Task: estimate the HISS result for a (10-10) film of ordered YPt2In0.5Al0.5 (about 8 Å thick, with cobalt in place of the outermost platinum).
Answer: net magnetic moment μ 0.48 μB/atom

Task: estimate the r2SCAN+rVV10 result for B substituting for N (site 2 of 2) in Hf7TiC6N2 (Cm) (1 in 4).
Answer: density of electronic states g(E) within roughly 0.4 eV on either side of the Fermi level 0.140 states/eV per atom

Q: What does HISS give for CuAuO2 (P63/mmc, No. 194)?
A: The calculated bandgap energy is 0.00 eV.

Task: estimate the HSE06 hybrid DFT result for the CuZn2Al (100) surface (Pmmn, No. 59) (4.3 Å thick film).
Answer: density of electronic states g(E) within roughly 0.2 eV on either side of the Fermi level 0.313 states/eV per atom

Task: estimate the DFT (PBEsol) result for a (101) film of Sc2ZrGa2 (about 12 Å thick (on the ordered crystal's own axes), with Al for the outermost Ga).
Answer: mean NN distance 2.749 Å, separation of the outermost nuclei along the surface normal 11.47 Å and distance from a substituent to the closest unsubstituted atom of the slab 2.581 Å

Q: What does DFT-LDA give for TaRu2In (P4/mmm, No. 123)?
A: The calculated bandgap energy is 0.00 eV.

As measured, In0.5Al0.5N (alloy, wurtzite, P63mc) has an optical gap of 2.56 eV (film, sputtered on sapphire, degenerate n-type 10^20-10^21 cm-3, Burstein-Moss shifted).
Q: What does HSE06 hybrid DFT give for the ordered In0.5Al0.5N (010) surface (Pna21, No. 33) (10.0 Å thick film)?
A: The calculated lowest direct band-gap energy E_dir is 2.448 eV.

Q: What does HSE06 hybrid DFT give for the Y2RhGa3 (10-10) surface (P63/mmc, No. 194) (9.4 Å thick film)?
A: The density of electronic states g(E) within roughly 0.2 eV on either side of the Fermi level is 0.350 states/eV per atom.

Task: estimate the HSE06 hybrid DFT result for the Sc5Ir4In (110) surface (P4/mmm, No. 123) (4.4 Å thick film).
Answer: workfunction 3.76 eV

Task: estimate the HSE06 hybrid DFT result for the ordered In0.5GaAl0.5Se3 (001) surface (C2/c, No. 15) (6.5 Å thick film).
Answer: calculated lowest direct band-gap energy E_dir 2.470 eV

Q: What does DFT (PBEsol) give for the MgPbSSe (11-20) surface (P-6m2, No. 187) (10.0 Å thick film)?
A: The surface energy σ is 0.49 J m⁻².

Q: What does MS1 give for the (001) surface of Pd8GaGe2 (Immm) (17.4 Å film)?
A: The density of electronic states g(E) within roughly 0.2 eV on either side of the Fermi level is 0.389 states/eV per atom.

Q: What does r2SCAN-L give for a neutral Ru vacancy (8-fold site) in TiTaRu2 (Cmmm) (24-atom cell, from the pure elements) (remark: doubtful: it includes the strain energy of another functional's geometry)?
A: The ΔEf is 1.61 eV.

Q: What does DFT (PBEsol) give for the LiSrZnF6 (11-20) surface (P312, No. 149) (10.3 Å thick film)?
A: The surface energy σ is 0.42 J m⁻².

Task: estimate the DFT-LDA result for Ag5Pb2O6 (P-31m, No. 162).
Answer: density of electronic states g(E) within roughly 0.4 eV on either side of the Fermi level 0.112 states/eV per atom

Task: estimate the r2SCAN meta-GGA result for Co2Al3 (R-3m, No. 166).
Answer: V/N 12.9 Å^3/atom

Q: What does TM give for the NbRh (101) surface (P4/mmm, No. 123) (9.1 Å thick film)?
A: The workfunction is 4.64 eV.

Task: estimate the DFT (PBEsol) result for a neutral missing Nb atom (V_Nb) in ScNbPd6 (P4/mmm, No. 123) (32-atom supercell, referenced to the pure elements).
Answer: ΔEf 2.32 eV

Task: estimate the HSE06 hybrid DFT result for a neutral Br-on-Au antisite (Br_Au) in Cs4AuBr3 (Cmmm, No. 65) (simulation box of 32 atoms).
Answer: average nearest-neighbor outward relaxation at the defect site -0.028 Å and largest atomic shift in the host crystal 0.030 Å

Q: What does r2SCAN+D3(BJ) give for Hf3SnS8 (P2/m, No. 10)?
A: The V/N is 22.6 Å^3/atom.

Q: What does DFT (PBEsol) give for Au incorporated on the Pd sublattice (Au_Pd) in Mg5PdZn2 (Fmmm, No. 69) (1 in every 8 substituted)?
A: The density of electronic states g(E) within roughly 0.4 eV on either side of the Fermi level is 0.322 states/eV per atom.

Task: estimate the TASK result for Mg2Pd5PtB (I4mm, No. 107).
Answer: density of electronic states g(E) within roughly 0.4 eV on either side of the Fermi level 0.379 states/eV per atom

Q: What does r2SCAN+SOC give for TiRu6Si5 (Cmmm, No. 65)?
A: The density of electronic states g(E) within roughly 0.4 eV on either side of the Fermi level is 0.172 states/eV per atom.

Q: What does HSE06 hybrid DFT give for the (110) surface of Ra2CaSeO6 (Fm-3m) (11.7 Å film) (remark: doubtful: it includes the strain energy of another functional's geometry)?
A: The surface energy σ is 1.14 J m⁻².